We ran HSE06 hybrid DFT on an N dangling bond (backed by three Ga) with added F near the interface of Si3N4 on the polar faces of Al0.25Ga0.75N (1.0 Å into the Al0.25Ga0.75N from interface 2, the N face, (000-1), of Al0.25Ga0.75N against Si3N4) (remark: one site in one model; the passivant doesn't stay bonded at the defect; the defect moves or rebonds away from this site; its depth differs with its charge) and found that its net spin magnetic moment in charge state -2 is 0.00 μB, its d(F–Si), shortest bond of the F atom, q = -2 is 1.667 Å and its IAO-based partial atomic charge on F at total charge -2 is -0.58 e. When interstitial P in CoSi2 in Fm-3m (most stable site, P takes a site of Co and pushes that atom out, P next to 1 Co and 8 Si, host Co displaced off the lattice sites, P taken from PH3 with release of H2) is calculated with RPBE on rescaled r²SCAN geometries (remark: not checked against measurements), the solution energy without ZPE correction is 1.21 eV and the ΔE_sol (with r2SCAN ZPE correction) is 1.04 eV. When Cl on O's site next to interstitial F in monoclinic ZrO2 in P21/c (in its lowest form at each charge) is calculated with DD-r²SCAN (remark: not checked against measurements), the (0/1-) level relative to the valence band maximum is 5.45 eV, the pressure coefficient of ε(0/-1) − EV is 22 meV/GPa and the d(EC − ET)/dp, 0/-1 level is -20 meV/GPa. When an In atom (bonded to 5 O at 2.05 to 2.20 Å) in amorphous indium-zinc oxide (5:1 In:Zn) (undefected host, quenched structure no. 5) is calculated with HSE06 on r²SCAN geometries (remark: such values missed their lab check, which had only other elements; a learned potential made the glass), the C_Q(¹¹⁵In) is 353 MHz. When the Si-Zn pair (Si_Ga–Zn_Ga) in wurtzite gallium(III) nitride (charge state 0) is calculated with r2SCAN meta-GGA, the Bader charge of one N atom 1.1 Å from the defect center is -1.88 e, the average net Bader charge of 2 nitrogen atoms at a distance of 2.4 Å from the defect centre is -1.85 e, the average net Bader charge of 2 nitrogen atoms at a distance of 2.6 Å from the defect centre is -1.60 e, the average net Bader charge of 4 gallium atoms at a distance of 2.7 Å from the defect centre is 1.62 e, the Bader charge of one N atom 3.2 Å from the defect center is -1.85 e and the Bader charge of one N atom 3.4 Å from the defect center is -1.60 e. We ran HISS on an O vacancy with added SH near the interface of amorphous SiO2 on amorphous InGaZnO4 (1.3 Å into the amorphous InGaZnO4 from interface 1) (remark: one site in one model; one charge is only metastable; the glass itself may hold the carrier; the passivant doesn't stay bonded at the defect; includes a wider rearrangement of the stack; an unsure charge correction; the same calculation in HSE06 missed its lab check) and found that its +5/+4 trap level above the valence band edge of amorphous InGaZnO4 is 3.56 eV. We ran r²SCAN+rVV10 on the band of the C-H stretch of CH bonded to two C and N (2 modes per cell) at the reacting site after the step SiH3(NiPr2) → SiH3* + NiPr2* on bare Ru(0001) (1.0 nm² cell) (remark: the product may have lower forms) and found that its mean bond distance of the stretching bonds is 1.117 Å and its Cartesian IFC between the bonded atoms in the bond direction is 21.7 eV/Å². When interstitial O near the interface of amorphous HfO2 on amorphous Al2O3 (1.9 Å into the amorphous Al2O3 from interface 1, bonded to 1 Al + 2 Hf at charge +2, bonded to 2 Al + 1 Hf at charge -2) is calculated with TASK (remark: one site in one model; a metastable level in HSE06; the defect moves or rebonds away from this site; its depth differs with its charge; the same calculation in HSE06 missed its lab check), the 0/-1 trap level above the valence band edge of amorphous HfO2 is 2.04 eV. When the B-vacancy pair (B_Mg–V_O) in periclase (magnesia) (charge +1, atom: O with 1 B at 1.43 Å and 4 Mg at 2.15 to 2.25 Å, 1.4 Å from the defect) is calculated with HSE06 ΔSCF on r²SCAN geometries (remark: such values missed their lab check), the O 1s binding energy shift with respect to the pristine bulk is 1.94 eV. We ran r2SCAN meta-GGA on interstitial F at the Si-terminated NiSi2(111) ∥ Ta-terminated WC-prototype TaN(0001) coincidence interface (1 solute per 0.88 nm², 7:12 surface unit cell match, twist angle 10.9°, TaN strain -1% and -1%) (remark: this method missed its lab check; an idealized interface, with no sites tried inside the TaN; the host has moments that may be an artifact; the conductor would break within itself first) and found that its effect of solute on work of separation, per solute atom, Rice-Wang (positive = cohesion-enhancing, negative = embrittling), TaN-side fracture surface carrying the solute is -2.92 eV and its segregation-induced change in W_sep per unit area (solute staying on the TaN fracture surface) is -0.53 J m-2. When the band of the rock of CH3 bonded to Si (mixed with the antisymmetric Si-C stretch of CH3 bonded to Si; the 2nd highest in wavenumber of 3 such; 2 modes per cell) at the reacting site before the step O-SiMe3* + SiCl4 → O-SiCl3* + SiMe3Cl (earlier: SiMe3(NMe2) binds at O-H and loses NMe2 as HNMe2) on α-cristobalite SiO2(101) surface with 4.9 single silanol groups per nm² (simulation cell of 1.6 nm²) is calculated with r²SCAN+rVV10, the relative contribution of the named vibration to the band is 58 %. We ran HSE06 ΔSCF on an O atom (bonded to 1 Si at 1.62 Å, 1 Hf at 2.14 Å and 1 Zr at 2.22 Å; 2.6 Å from the defect's centre; at the interface) at an O vacancy with added N (charge -1; 0.3 Å into the orthorhombic Hf0.5Zr0.5O2 from the interface) in a stack of o-Hf0.5Zr0.5O2(100) on a-SiO2 (remark: atoms' shifts narrowly missed their lab check; one small model of the interface; the alloy is an ordered stand-in) and found that its O 1s binding energy shift with respect to the same atom without the defect is -0.34 eV.